r2SCAN+rVV10 run on KLu2F7 (Cmmm) (remark: without LO-TO splitting) finished: top zone-centre optical mode = 548 cm-1